Simulation summary

crystal & symmetry & theory & remark & enthalpy of mixing ΔH$_{mix}$ from the Pm end members GaAl$_{3}$As$_{2}$PSb and GaIn$_{3}$As$_{2}$PSb [meV per atom] \\
\hline
monoclinic InAl$_{2}$GaAs$_{2}$PSb & Pm & DFT-LDA & - & -0.096 \\
monoclinic In$_{2}$AlGaAs$_{2}$PSb & Pm & r²SCAN+rVV10 & doubtful: it includes the strain energy of another functional's geometry & -5.57 \\